## O at the Σ13 symmetric tilt grain boundary of fcc Cu with boundary plane (431) and tilt axis [1̄11], substituting for Cu on the boundary plane, one solute atom per 0.98 nm²
r2SCAN results
remark: this method missed its lab check
energy of the segregated solute minus that of the solute on an interstitial site in bulk Cu: -1.21 eV